Simulation summary

crystal	symmetry	system	functional	remark	result
rhombohedral BaVS2O8	R-3	300 K	r2SCAN+U	-	intragranular κ_lat along the a axis (grain size 100 nm) 2.5 W m⁻¹ K⁻¹; phonon thermal conductivity in the b direction inside one 100 nm grain 2.5 W m⁻¹ K⁻¹; κL along c in a single 100 nm grain 1.8 W m⁻¹ K⁻¹
rhombohedral Ca3LiSbO6	R-3c	holes	HSE06+SOC	-	Seebeck coefficient S at T = 600 K and doping concentration 1e+18 cm⁻³ 835 μV K⁻¹; Seebeck coefficient S at T = 600 K and doping concentration 1e+19 cm⁻³ 637 μV K⁻¹; Seebeck coefficient S at T = 600 K and doping concentration 1e+20 cm⁻³ 439 μV K⁻¹; Seebeck coefficient S at T = 600 K and doping concentration 1e+21 cm⁻³ 242 μV K⁻¹
Cu2Sb-type MnAlGe	P4/nmm	-	PBEsol	-	minority-spin transport electron-phonon coupling constant 1.91
cubic Mg6MnSe8 (magnesium manganese selenide)	Fm-3m	300 K	r2SCAN	-	third-order anharmonic force in classically sampled thermal configurations as a percent of the harmonic force 21; % of heat-carrying phonon scattering from 4ph processes 7; off-diagonal contribution to lattice thermal conductivity in percent 9
Ca5Si2N6	C2/m	holes	r2SCAN+SOC	-	Seebeck coefficient S at T = 300 K and doping concentration 1e+18 cm⁻³ 627 μV K⁻¹; Seebeck coefficient S at T = 300 K and doping concentration 1e+19 cm⁻³ 429 μV K⁻¹; Seebeck coefficient S at T = 300 K and doping concentration 1e+20 cm⁻³ 236 μV K⁻¹; Seebeck coefficient S at T = 300 K and doping concentration 1e+21 cm⁻³ 80 μV K⁻¹
Pr3Si6N11	P4bm	-	r2SCAN	signs depend on the cell's orientation	piezoelectric polarisation per unit strain, e15 -0.52 C m⁻²; piezoelectric polarisation per unit strain, e31 -0.37 C m⁻²; piezoelectric polarisation per unit strain, e33 -1.52 C m⁻²
NiAs-type MgTe	P63/mmc	electrons	HSE06+SOC	-	Seebeck coefficient S at T = 600 K and doping concentration 1e+18 cm⁻³ -480 μV K⁻¹; Seebeck coefficient S at T = 600 K and doping concentration 1e+19 cm⁻³ -285 μV K⁻¹; Seebeck coefficient S at T = 600 K and doping concentration 1e+20 cm⁻³ -114 μV K⁻¹
tetragonal Al3CuAs2Se2	P-4m2	electrons	HSE06+SOC	-	(PF/τ)_max (300 K) 9.0 ×10¹⁰ W/(m K² s); (PF/τ)_max (600 K) 26 ×10¹⁰ W/(m K² s); (PF/τ)_max (900 K) 51 ×10¹⁰ W/(m K² s)
CmCl3	P63/m	-	r2SCAN	-	minimum Cm–Cl interatomic distance 2.87 Å
calcite-type GaBO3	-	electrons	r2SCAN+SOC	-	(PF/τ)_max (300 K) 3.8 ×10¹⁰ W/(m K² s); (PF/τ)_max (600 K) 11 ×10¹⁰ W/(m K² s); (PF/τ)_max (900 K) 19 ×10¹⁰ W/(m K² s)
SrAl2Si2	P-3m1	electrons	HSE06+SOC	-	Seebeck coefficient S at T = 300 K and doping concentration 1e+18 cm⁻³ -49 μV K⁻¹; Seebeck coefficient S at T = 300 K and doping concentration 1e+19 cm⁻³ -56 μV K⁻¹; Seebeck coefficient S at T = 300 K and doping concentration 1e+20 cm⁻³ -82 μV K⁻¹; Seebeck coefficient S at T = 300 K and doping concentration 1e+21 cm⁻³ -27 μV K⁻¹
In2Pd2O7 pyrochlore	-	-	r2SCAN	-	mean energy of the longitudinal polar phonons 40 meV